First-principles data

| formula | space group | system | theory | remark | result |
|---|---|---|---|---|---|
| TiSiC2 | P3m1 | - | WC | - | hole conductivity effective mass (directional harmonic mean) 0.688 m_0 |
| InCu7O4 | C2/m | +1% strain along the [001] axis, no transverse cell relaxation | LDA | - | hole conductivity effective mass (directional harmonic mean) 1.516 m_0 |
| CdHg2Te3 | P3m1 | - | MACE-MPA-0 (machine-learned potential) | - | Hill shear modulus 13.53 GPa; polycrystalline Young's modulus (Hill) 36.05 GPa; elastic modulus C11 58.98 GPa; elastic modulus C12 27.18 GPa; elastic modulus C13 22.26 GPa; elastic modulus C33 61.33 GPa |
| pyrochlore silver tantalate | - | - | PBE | - | Poisson's ratio (Voigt–Reuss–Hill average) 0.299; longitudinal acoustic velocity (polycrystalline average) 5.185 km/s; transverse sound velocity vt of the polycrystalline aggregate 2.777 km/s; θD from the mean sound velocity 377.9 K |
| zinc silicon nitride | P3m1 | at 3 GPa | LDA | without LO-TO splitting | top zone-centre optical mode 1032 cm⁻¹ |
| hafnium germanate | P-4m2 | keeping the HfZrO4 lattice | PBE | - | theoretical band gap 0.2 eV |
| AgCuO4 | Imma | - | PBE | - | density of electronic states g(E) within roughly 0.4 eV on either side of the Fermi level 0.702 states/eV per atom; electron spin polarization in an energy window around EF -2.41 %; maximum spin magnetic moment on a single atom 0.039 Bohr magnetons |
| Ta2WMo3C6 | Cm | - | PET-OMat-S (machine-learned potential) | - | V/N 11 Å3/atom |
| BNbO4 | I41/amd | +4.5% shear strain between [110] and [001] | PBE | - | hole conductivity effective mass (directional harmonic mean) 1.898 m_0; strain energy 8.310 meV atom⁻¹; shear stress 6.503 GPa |
| Rb2ReF6 | P-3m1 | - | HSE06 | - | theoretical band gap 4.1 eV |
| WMo3Se2Te6 | Imm2 | - | rVV10 | - | cell length a 3.536 Å; lattice parameter b 28.18 Å; c lattice constant 6.114 Å; mass per unit volume 7.607 g/cm³; average nearest-neighbour interatomic distance 2.702 Å; shortest W–neighbor distance in the first coordination shell 2.752 Å |
| C15 TiCo2 | Fd-3m | - | PBE | - | heat of formation -0.3 eV per atom |